Simulation summary

Within optB86b-vdW, potassium lithium magnesium oxide (KLiMgO2) (C2/m) is found to have a calculated min. direct gap of 3.685 eV.
Mg2Hg2RhNi intermetallic (C2) was studied in LDA, where its DOS within ~0.4 eV of EF equals 0.424 states/eV per atom and its Mg4RhNi–Hg4RhNi mixing energy (I422 endmembers as reference) equals -85.71 meV per atom.
Within PET-OMat-S (machine-learned potential), yttrium lutetium aluminum oxide (Y2LuAlO6) (R-3) is found to have a B0 of 135 GPa.
Y2Ni2Ga intermetallic (Immm) (biaxial ε∥ = -0.75%, (001) plane) was studied in r²SCAN, where its calculated bandgap energy equals 0.00 eV.
ordered Mg0.5Zn0.5Se0.5Te0.5 (R3m) was studied in r²SCAN, where its formation energy from the elements equals -0.99 eV atom⁻¹.
AlB5N6 (P3m1) (+0.75% biaxial strain in the (0001) plane) was studied in GGA-PBEsol, where its E_strain equals 1.879 meV per atom and its avg. in-plane stress (+ = tension) equals 6.186 GPa.
strontium copper oxide (SrCu2O3) (Pmmn) (-1.5% uniaxial deformation along [001]) was studied in GGA-PBEsol, where its longest Sr bond length in the first coordination shell equals 2.606 Å and its mean transverse normal strain equals 0.133 %.
Within r2SCAN0, ordered MgS0.5Te0.5 (I-42d) (P = 2 GPa) is found to have a calculated min. direct gap of 4.480 eV.